Calculated properties

Al<sub>6</sub>Re (Cmcm), Al vacancy by GGA-PBEsol (remark: the same calculation in r2SCAN missed its lab check on diffusion in compounds) => migration barrier (along a) 0.76 eV, activation energy of diffusion, formation plus migration (along a, stoichiometric crystal at 300 °C) 2.01 eV, migration barrier (along b) 0.57 eV, activation energy of diffusion, formation plus migration (along b, stoichiometric crystal at 300 °C) 1.82 eV, migration barrier (along c) 0.43 eV, activation energy of diffusion, formation plus migration (along c, stoichiometric crystal at 300 °C) 1.67 eV
adsorbed Si atom on Si/Ti-terminated Ti<sub>5</sub>Si<sub>3</sub>(10-10) (Mn<sub>5</sub>Si<sub>3</sub> structure), ideal surface with the energetically preferred termination by RPBE (remark: the same calculation in r2SCAN missed its lab check on pure metals' adatoms; a lower path may exist; a lower form of the defect may exist) => migration barrier (across [001]) 0.84 eV, activation energy of diffusion, formation plus migration (across [001], stoichiometric crystal at 300 °C) 2.72 eV